CaMg$_2$Ni$_9$ (space group R$\bar{3}$m) | r2SCAN (remark: metallic, and in good metals electrons carry most of the heat) | Pugh's ductility index (B/G): 2.00 | longitudinal speed of sound: 5.90 km/s | transverse acoustic velocity: 3.23 km/s | average sound velocity: 3.60 km/s | Debye temperature: 456 K | minimum lattice thermal conductivity κ$_{min}$: 1.2 W m⁻¹ K⁻¹
Ca$_2$BiTaO$_6$ (space group Cmc2$_1$) | r2SCAN | Pugh's ductility index (B/G): 2.21 | longitudinal speed of sound: 3.99 km/s | transverse acoustic velocity: 2.12 km/s | average sound velocity: 2.37 km/s | Debye temperature: 283 K | minimum lattice thermal conductivity κ$_{min}$: 0.74 W m⁻¹ K⁻¹
Ba$_2$Pd$_6$InGa (space group R$\bar{3}$) | r2SCAN (remark: metallic, and in good metals electrons carry most of the heat) | Pugh's ductility index (B/G): 4.07 | longitudinal speed of sound: 3.46 km/s | transverse acoustic velocity: 1.49 km/s | average sound velocity: 1.68 km/s | Debye temperature: 178 K | minimum lattice thermal conductivity κ$_{min}$: 0.45 W m⁻¹ K⁻¹
Sr$_2$MgRh$_3$Zn$_4$ (space group P$\bar{4}$m2) | r2SCAN (remark: metallic, and in good metals electrons carry most of the heat) | Pugh's ductility index (B/G): 3.02 | longitudinal speed of sound: 4.15 km/s | transverse acoustic velocity: 1.99 km/s | average sound velocity: 2.24 km/s | Debye temperature: 247 K | minimum lattice thermal conductivity κ$_{min}$: 0.62 W m⁻¹ K⁻¹
LaRh$_5$SbP$_2$ (space group P4/mmm) | r2SCAN (remark: metallic, and in good metals electrons carry most of the heat) | Pugh's ductility index (B/G): 6.11 | longitudinal speed of sound: 4.79 km/s | transverse acoustic velocity: 1.75 km/s | average sound velocity: 1.99 km/s | Debye temperature: 225 K | minimum lattice thermal conductivity κ$_{min}$: 0.66 W m⁻¹ K⁻¹
Sc$_3$Ti$_2$NbN$_6$ (space group C2/m) | r2SCAN (remark: metallic, and in good metals electrons carry most of the heat) | Pugh's ductility index (B/G): 1.41 | longitudinal speed of sound: 9.69 km/s | transverse acoustic velocity: 5.85 km/s | average sound velocity: 6.47 km/s | Debye temperature: 880 K | minimum lattice thermal conductivity κ$_{min}$: 2.5 W m⁻¹ K⁻¹
La$_2$MgSnN (space group P4/mmm) | r2SCAN (remark: metallic, and in good metals electrons carry most of the heat) | Pugh's ductility index (B/G): 1.60 | longitudinal speed of sound: 4.75 km/s | transverse acoustic velocity: 2.78 km/s | average sound velocity: 3.08 km/s | Debye temperature: 318 K | minimum lattice thermal conductivity κ$_{min}$: 0.69 W m⁻¹ K⁻¹
Ca3In2Ga2 (space group C2/m) | r2SCAN (remark: metallic, and in good metals electrons carry most of the heat) | Pugh's ductility index (B/G): 1.52 | longitudinal speed of sound: 4.32 km/s | transverse acoustic velocity: 2.56 km/s | average sound velocity: 2.83 km/s | Debye temperature: 280 K | minimum lattice thermal conductivity κ$_{min}$: 0.58 W m⁻¹ K⁻¹
VCr$_3$Rh$_{12}$ (space group P4/mmm) | r2SCAN (remark: metallic, and in good metals electrons carry most of the heat) | Pugh's ductility index (B/G): 1.62 | longitudinal speed of sound: 6.30 km/s | transverse acoustic velocity: 3.67 km/s | average sound velocity: 4.07 km/s | Debye temperature: 508 K | minimum lattice thermal conductivity κ$_{min}$: 1.3 W m⁻¹ K⁻¹
Li$_2$TaO$_3$ (space group Fddd) | r2SCAN | Pugh's ductility index (B/G): 1.67 | longitudinal speed of sound: 5.57 km/s | transverse acoustic velocity: 3.21 km/s | average sound velocity: 3.57 km/s | Debye temperature: 501 K | minimum lattice thermal conductivity κ$_{min}$: 1.5 W m⁻¹ K⁻¹
Ca$_2$CuRh$_3$O$_8$ (space group Cm) | r2SCAN | Pugh's ductility index (B/G): 3.73 | longitudinal speed of sound: 5.60 km/s | transverse acoustic velocity: 2.49 km/s | average sound velocity: 2.81 km/s | Debye temperature: 359 K | minimum lattice thermal conductivity κ$_{min}$: 1.1 W m⁻¹ K⁻¹
La$_3$MnBi$_5$ (space group P6$_3$/mcm) | r²SCAN+rVV10 (remark: metallic, and in good metals electrons carry most of the heat) | Pugh's ductility index (B/G): 2.84 | longitudinal speed of sound: 2.96 km/s | transverse acoustic velocity: 1.45 km/s | average sound velocity: 1.63 km/s | Debye temperature: 156 K | minimum lattice thermal conductivity κ$_{min}$: 0.34 W m⁻¹ K⁻¹